Q: What does r²SCAN give for neutral V$_{La}$ (14-fold site) in tetragonal La$_3$YGa$_4$ [P4/mmm, tetragonal] (simulation box of 32 atoms)?
A: The average outward movement of the atoms coordinating the defect site is -0.129 Å and the maximum host-atom displacement is 0.532 Å.

Q: What does HSE03 give for Hg$_{Zn}$ in hexagonal Zr$_5$ZnSn$_3$ [P6$_3$/mcm, hexagonal] (1 in every 4 substituted)?
A: The density of states within about 0.4 eV of the Fermi energy is 0.637 states/eV per atom.

Q: What does HSE12 give for the (11-20) surface of ZnAlSbTe [R3m] (8.7 Å film)?
A: The E$_{vac}$ − E$_{CBM}$ is 3.48 eV.

Task: estimate the PBEsol+DMFT result for Pt7Ni [Fm-3m].
Answer: largest paramagnetic-state d-shell local moment at long times 0.800 μB and max. d-shell μ$_{inst}$ 1.050 μB

Q: What does r²SCAN give for a neutral In vacancy in Nb3In [P4/mmm] (32-atom cell, Nb-rich)?
A: The formation energy E$_f$ is 2.48 eV.

Q: What does HSE06 give for I$_{Cl}$ in trigonal Ac$_2$NOCl [P3m1, trigonal] (1 in every 9 substituted)?
A: The calculated widest DOS gap near the Fermi level E$_F$ is 2.680 eV and the calculated HOMO-LUMO gap is 2.680 eV.

Q: What does r²SCAN give for neutral V$_{Cu}$ in trigonal CuPtF$_6$ [P$\bar{3}$1c, trigonal] (simulation box of 48 atoms)?
A: The average outward movement of the atoms coordinating the defect site is 0.110 Å and the maximum host-atom displacement is 0.135 Å.

Q: What does r2SCAN+rVV10 give for rhombohedral CoTeBr [R3m, rhombohedral]?
A: The volume per atom is 23.3 Å³/atom.

Task: estimate the HSE12 result for a thin film exposing the (001) face of IrSbAs (about 9 Å thick, orientation given in the ordered crystal's axes, with phosphorus in place of the outermost arsenic) (remark: doubtful: this k-mesh is coarse for a metal).
Answer: work function Φ 4.76 eV

Q: What does TM give for tetragonal RuAl$_3$ [P4$_2$/mnm, tetragonal]?
A: The volume per atom is 17.1 Å³/atom.

Q: What does PBEsol give for the (11$\bar{2}$0) surface of rhombohedral InGaO$_2$ [R$\bar{3}$m, rhombohedral] (d$_{slab}$ = 9.0 Å)?
A: The calculated VBM–CBM gap is 0.00 eV.

Task: estimate the r²SCAN result for the (1 0 1) surface of tetragonal plutonium ditelluride [P4/nmm, tetragonal] (d$_{slab}$ = 7.8 Å).
Answer: calculated VBM–CBM gap 0.00 eV